Calculated properties

Au6CuAl2 [Fmmm], (001) surface, 12.4 Å film by HSEsol => WF 4.9 eV
monoclinic Nb2W8Mo [C2/m, #12], (100) face, 15.6 Å film by HSE12 => WF 3.8 eV
orthorhombic HfTiBi [Pnma, #62], (010) face, 7.6 Å film by r2SCAN => WF 3.7 eV
TiAl2 [Pmmn], (100) surface, 4.6 Å film by r2SCAN => WF 3.9 eV
orthorhombic IrIn2O6 [Pnnm, #58], (001) face, 13.1 Å film by PBEsol => WF 4.9 eV
rhombohedral CoNiCu2 [R-3m, #166], (11-20) face, 4.9 Å film by HSE06 (remark: doubtful: the cells may be in different spin or electronic states, so their differences needn't come from the stated change) => WF 4.2 eV
monoclinic Co3PdNi6 [P2_1/m, #11], (010) face, 7.0 Å film by HSE06 (remark: doubtful) => WF 4.3 eV
VPt8, (110) thin film, about 12 Å thick, with Au for the outermost Pt by HSE06 => WF 5.0 eV